InPO<sub>4</sub> (Cmcm), with the lattice vectors of BiPO<sub>4</sub> | GGA-PBEsol (remark: doubtful) | static dielectric constant 45
magnesium nitride Mg<sub>3</sub>N<sub>2</sub> (P6<sub>3</sub>/mmc) | LDA (remark: without LO-TO splitting) | highest zone-center phonon frequency 694 cm⁻¹
ordered SnS<sub>0.5</sub>Se<sub>0.5</sub>Te (P3m1) | rVV10 (remark: doubtful: it relaxed to a cell whose proportions differ from the given one's by over 8%; without LO-TO splitting) | highest zone-center phonon frequency 229 cm⁻¹
barium lead fluoride Ba<sub>2</sub>PbF<sub>6</sub> (Immm) | HSE06+BSE | binding energy of the lowest direct exciton 1.501 eV | energy of the lowest bright exciton 5.172 eV | refractive index at 589 nm with excitons 1.720
ZnAsTe (Pmn2<sub>1</sub>) | r²SCAN | density of states within about 0.2 eV of the Fermi level 0.379 states/eV per atom | Drude plasma energy (mean over directions) 4.469 eV | resistivity times mean free path, ρλ (mean over directions) 17.73 10⁻¹⁶ Ω m²
ordered Ta<sub>0.75</sub>Nb<sub>0.25</sub>Te<sub>2</sub> (R-3m) | vdW-DF-cx | formation energy -0.3 eV per atom
Ba<sub>2</sub>Ag<sub>2</sub>SeTeH<sub>2</sub> (P4mm) | GGA-PBEsol | elastic constant C33 37.29 GPa | elastic constant C44 27.99 GPa | Poisson's ratio (Hill average) 0.284 | longitudinal speed of sound in a polycrystal 3.219 km/s | transverse speed of sound in a polycrystal 1.767 km/s | elastic Debye temperature 209.0 K
ScTaN<sub>2</sub>O (Fmm2) | MACE-MPA-0 (machine-learned potential) | lowest optical phonon at the zone centre (negative if imaginary) -33.02 cm⁻¹
LiBa<sub>4</sub>AuC<sub>2</sub>O<sub>10</sub> (I-42m) | r²SCAN+D3(BJ) | mean electron effective mass 1.87 electron masses
indium tin sulfide In<sub>2</sub>SnS (R-3m) | PET-MAD-S 1.6 (machine-learned potential) | volume 25 Å³ per atom
lead magnesium tin sulfide Pb<sub>2</sub>MgSnS<sub>4</sub> (P2/m) | HSE06 | volume 24 Å³ per atom
manganese palladium platinum oxide MnPd<sub>2</sub>PtO<sub>6</sub> (Cmmm) | GGA-PBEsol | lowest optical phonon at the zone centre (negative if imaginary) 46.69 cm⁻¹
ordered InAs<sub>0.4</sub>P<sub>0.6</sub> (R3m) | GFN1-xTB (tight binding) (remark: without LO-TO splitting) | highest zone-center phonon frequency 345 cm⁻¹
Zr-Au-Ga compound ZrAuGa (C2/m) | SevenNet-0 (machine-learned potential) (remark: without LO-TO splitting) | highest zone-center phonon frequency 208 cm⁻¹
Si<sub>2</sub>N<sub>2</sub>O (Cmc2<sub>1</sub>), under biaxial strain of +0.8% in the (100) plane | PET-MAD-S 1.6 (machine-learned potential) | energy relative to the unstrained cell 1.329 meV/atom | mean in-plane stress, positive in tension 2.251 GPa
Ti4GeC2P (P-6m2) | HISS (remark: doubtful: the average over energy may be far from the value at the Fermi level itself, and can even change the other way) | density of states within about 0.2 eV of the Fermi level 0.293 states/eV per atom
ordered AlP<sub>0.25</sub>As<sub>0.5</sub>Sb<sub>0.25</sub> (Pmm2) | MS1 | mean electron effective mass 0.30 electron masses
Ru4NiPdAl4 (Amm2) | HSE06 (remark: doubtful: the cell and its end members may not have kept one structure) | energy of mixing from Ru2NiAl2 and Ru2PdAl2 in the I4mm structure 21.81 meV/atom
CTiV (P3m1), 1 + 1 superlattice | GGA-PBEsol | resistivity times mean free path, ρλ (in the basal plane) 7.060 10⁻¹⁶ Ω m² | resistivity times mean free path, ρλ (along c) 8.557 10⁻¹⁶ Ω m²
Ti2TaNbC4 (Pmmm) | BEEF-vdW | volume 11 Å³ per atom
MgCd2Hg2Se5 (I-4m2) | HSE06 (remark: without LO-TO splitting) | highest zone-center phonon frequency 295 cm⁻¹
K2PbHfTe4 (P2/m), at 1.5 GPa | BLYP | volume 36 Å³ per atom
Co-Zn compound Co<sub>3</sub>Zn (P4/mmm) | GGA-PBEsol | density of states within about 0.2 eV of the Fermi level 1.152 states/eV per atom | mean Fermi velocity 2.586 10⁵ m/s | spin polarisation near the Fermi level -66.76 % | shear modulus (Hill average) 85.42 GPa | Young's modulus (Hill average) 223.7 GPa | elastic constant C11 317.4 GPa
LaTeBr (P4/nmm), on the lattice of LaTeCl | GW (G₀W₀@HSE06) | calculated band gap 1.1 eV